With r2SCAN+rVV10, we obtain for hexagonal ZrSSe (P6$_3$mc) a crystallographic density D$_x$ of 4.557 g/cm3, a mean nearest-neighbour (NN) spacing of 2.608 Å, an a of 3.733 Å, a cell parameter along the c axis of 12.21 Å and an average distance from the Zr site to its 6 nearest neighbors of 2.630 Å. Calculations on tetragonal Cu$_2$SiS$_4$ (I$\bar{4}$2m) with r²SCAN yield a crystallographic density D$_x$ of 3.553 g/cm3, a mean nearest-neighbour (NN) spacing of 2.167 Å, an a of 5.157 Å, a cell parameter along the c axis of 9.962 Å and an average distance from the S site to its 3 nearest neighbors of 2.213 Å. Calculations on orthorhombic copper cadmium germanium sulfide (Cu$_2$CdGeS$_4$) (Ama2) with r²SCAN yield a crystallographic density D$_x$ of 4.538 g/cm3, a mean nearest-neighbour (NN) spacing of 2.297 Å, an a of 8.051 Å, a b of 7.608 Å, a cell parameter along the c axis of 10.52 Å and an average distance from the Cd site to its 4 nearest neighbors of 2.548 Å. In the lab, Cu2CdGeS4 (wurtz-stannite, Pmn21) shows a density of 4.595 g/cm³ (300 K, X-ray). Calculations on InB2NAsP (Pm) with r²SCAN yield a crystallographic density D$_x$ of 5.132 g/cm3, a mean nearest-neighbour (NN) spacing of 1.878 Å, an a of 5.846 Å, a b of 3.375 Å, a cell parameter along the c axis of 8.409 Å and a lattice angle β of the conventional cell of 90.05 °. With GGA-PBEsol, we obtain for PdRuF6 (P-3) a crystallographic density D$_x$ of 5.288 g/cm3, a mean nearest-neighbour (NN) spacing of 1.969 Å, an a of 4.993 Å and a cell parameter along the c axis of 14.03 Å. Calculations on trigonal Mg$_3$Hg$_3$S$_2$Te$_4$ (P3m1) with r²SCAN yield a crystallographic density D$_x$ of 5.571 g/cm3, a mean nearest-neighbour (NN) spacing of 2.661 Å, an a of 4.447 Å, a cell parameter along the c axis of 21.74 Å and an average distance from the Mg site to its 4 nearest neighbors of 2.703 Å. Calculations on tetragonal Pt$_5$PbGe (P4/mmm) with r²SCAN yield a crystallographic density D$_x$ of 17.64 g/cm3, a mean nearest-neighbour (NN) spacing of 2.610 Å, an a of 4.036 Å, a cell parameter along the c axis of 7.255 Å and an average distance from the Pb site to its 12 nearest neighbors of 2.908 Å. With GGA-PBEsol, we obtain for Al5Sn2 (C2/m) a crystallographic density D$_x$ of 4.471 g/cm3, a mean nearest-neighbour (NN) spacing of 2.850 Å, an a of 10.21 Å, a b of 3.985 Å, a cell parameter along the c axis of 7.162 Å and a lattice angle β of the conventional cell of 108.4 °. With r²SCAN, we obtain for hexagonal AuCuIn (P$\bar{6}$m2) a crystallographic density D$_x$ of 11.98 g/cm3, a mean nearest-neighbour (NN) spacing of 2.643 Å, an a of 4.621 Å, a cell parameter along the c axis of 11.26 Å and an average Au-site bond length (first coordination sphere) of 2.980 Å. Calculations on YbNi2O4 (C2/m) with r²SCAN yield a crystallographic density D$_x$ of 7.560 g/cm3, a mean nearest-neighbour (NN) spacing of 1.868 Å, an a of 5.825 Å, a b of 3.375 Å, a cell parameter along the c axis of 8.156 Å and a lattice angle β of the conventional cell of 103.8 °. Calculations on KNa4Cl5 (Immm) with HSE06 yield a crystallographic density D$_x$ of 2.084 g/cm3, a mean nearest-neighbour (NN) spacing of 2.830 Å, an a of 4.069 Å, a b of 5.879 Å, a cell parameter along the c axis of 20.54 Å and an average distance from the Cl site to its 6 nearest neighbors of 2.909 Å. With r²SCAN, we obtain for NbCu3Al (Cmcm) a crystallographic density D$_x$ of 7.672 g/cm3, a mean nearest-neighbour (NN) spacing of 2.560 Å, an a of 4.160 Å, a b of 15.54 Å, a cell parameter along the c axis of 4.158 Å and an average distance from the Nb site to its 14 nearest neighbors of 2.786 Å. With GGA-PBEsol, we obtain for monoclinic Au$_2$C$_2$N$_2$SeS (Pm) a crystallographic density D$_x$ of 4.921 g/cm3, a mean nearest-neighbour (NN) spacing of 1.520 Å, an a of 6.410 Å, a b of 4.099 Å, a cell parameter along the c axis of 7.735 Å and a lattice angle β of the conventional cell of 112.4 °. Calculations on monoclinic Ba$_2$Zn$_2$Sn (C2/c) with r²SCAN yield a crystallographic density D$_x$ of 5.678 g/cm3, a mean nearest-neighbour (NN) spacing of 2.992 Å, an a of 10.83 Å, a b of 6.519 Å, a cell parameter along the c axis of 8.949 Å and a lattice angle β of the conventional cell of 103.9 °. Calculations on orthorhombic NiMnO$_2$F$_2$ (Cmmm) with r2SCAN+rVV10 (remark: not the ground state) yield a crystallographic density D$_x$ of 4.954 g/cm3, a mean nearest-neighbour (NN) spacing of 1.896 Å, an a of 6.011 Å, a b of 6.869 Å, a cell parameter along the c axis of 2.981 Å and an average distance from the Ni site to its 6 nearest neighbors of 1.968 Å. With GGA-PBEsol, we obtain for HfZrTi2Fe2Ru2 (P-4m2) a crystallographic density D$_x$ of 9.611 g/cm3, a mean nearest-neighbour (NN) spacing of 2.670 Å, an a of 4.360 Å, a cell parameter along the c axis of 6.173 Å and an average distance from the Fe site to its 8 nearest neighbors of 2.671 Å. With GGA-PBEsol, we obtain for cubic Pt$_2$CuZn (Fm$\bar{3}$m) a crystallographic density D$_x$ of 15.94 g/cm3, a mean nearest-neighbour (NN) spacing of 2.599 Å, an a of 6.003 Å and a minimum distance from Pt to any other atom of 2.599 Å. Calculations on hexagonal nickel disulphide (NiS$_2$) (P6$_3$mc) with r2SCAN+D3(BJ) yield a crystallographic density D$_x$ of 4.219 g/cm3, a mean nearest-neighbour (NN) spacing of 2.245 Å, an a of 3.323 Å, a cell parameter along the c axis of 10.11 Å and an average distance from the S site to its 3 nearest neighbors of 2.246 Å. When NiS2 (vaesite, pyrite type, Pa-3) is measured, the density is 4.45 g/cm³ (X-ray density from cell). Calculations on trigonal Ga$_2$Al$_4$As$_3$Sb$_3$ (P3m1) with r²SCAN yield a crystallographic density D$_x$ of 4.436 g/cm3, a mean nearest-neighbour (NN) spacing of 2.531 Å, an a of 4.196 Å, a cell parameter along the c axis of 20.56 Å and an average distance from the Al site to its 4 nearest neighbors of 2.586 Å. Calculations on Fe3Pt2PdNi6 (Pmm2) with GGA-PBEsol yield a crystallographic density D$_x$ of 11.82 g/cm3, a mean nearest-neighbour (NN) spacing of 2.519 Å, an a of 3.614 Å, a b of 3.637 Å, a cell parameter along the c axis of 10.86 Å and an average distance from the Pt site to its 12 nearest neighbors of 2.601 Å. With r²SCAN, we obtain for orthorhombic Mg$_3$MnO$_4$ (Cmmm) (remark: not the ground state) a crystallographic density D$_x$ of 4.092 g/cm3, a mean nearest-neighbour (NN) spacing of 2.114 Å, an a of 6.045 Å, a b of 8.535 Å, a cell parameter along the c axis of 3.018 Å and an average distance from the Mn site to its 6 nearest neighbors of 2.178 Å. With r2SCAN+D3(BJ), we obtain for Ga3Se4 (R-3m) a crystallographic density D$_x$ of 5.856 g/cm3, a mean nearest-neighbour (NN) spacing of 2.538 Å, an a of 3.734 Å, a cell parameter along the c axis of 36.99 Å and an average distance from the Ga site to its 6 nearest neighbors of 2.651 Å. With GGA-PBEsol, we obtain for Ga2InP3 (P3m1) a crystallographic density D$_x$ of 4.406 g/cm3, a mean nearest-neighbour (NN) spacing of 2.389 Å, an a of 3.944 Å, a cell parameter along the c axis of 19.43 Å and an average distance from the In site to its 4 nearest neighbors of 2.492 Å. Calculations on tetragonal Mo$_5$W$_4$Al (P4/mmm) with r²SCAN yield a crystallographic density D$_x$ of 13.17 g/cm3, a mean nearest-neighbour (NN) spacing of 2.707 Å, an a of 3.167 Å, a cell parameter along the c axis of 15.61 Å and an average Mo-site bond length (first coordination sphere) of 2.888 Å.